Computed values

Within the study of adsorption in HSE06 (starting from r²SCAN's structures), the (101) surface of BaSrTi2O6 (space group P4/mmm) is found to have an energy of adsorption of CO from the Heyd–Scuseria–Ernzerhof (HSE06) functional of -0.28 eV.
the LiAg$_3$Ti$_2$O$_6$ (1 0 0) surface (space group C2/m) (slab: large) was studied in the study of adsorption in HSE06 (starting from r²SCAN's structures), where its energy of adsorption of CO from the Heyd–Scuseria–Ernzerhof (HSE06) functional equals -0.34 eV.